First-principles data

interstitial N atom in the vicinity of the SiO2/Si3N4 interface, host a-SiO2, depth from interface 1: 1.2 Å, bonded neighbors: 1 N at q = +3, 3 Si at q = -3; HISS (remark: one site in one model; a metastable level in HSE06; includes a wider rearrangement of the stack; the defect moves or rebonds away from this site; not converged with the cell's size; the same calculation in HSE06 missed its lab check); -2/-3 CTL referenced to the VBM of amorphous Si3N4 2.34 eV